First-principles data

a free-standing (001) film of 6 cation layers cut from polar orthorhombic (Pca21) HfO2, polar axis c, 1×2 cell, with 2 × (OH⁻ added on the positive face and H⁺ added on the negative face), doped with 1 Mg for Hf and 1 O vacancy per 52 Å² cell, dopants in the middle layers | r²SCAN on r²SCAN+rVV10 geometries (remark: not checked against measurements; the doped film is only metastable; includes a lasting rearrangement of the host; includes a rearrangement of a face) | E_sol(Mg), rock-salt MgO consumed, monoclinic HfO2 released: 0.370 eV per Mg